First-principles data

| Compound | Symmetry | Theory | Remark | Energy of mixing from AlSCl and AlSeCl in the C2/m structure [meV/atom] |
|---|---|---|---|---|
| Al₂SeSCl₂ | P-1, #2 | revTPSS | doubtful: it includes the strain energy of another functional's geometry | 0.428 |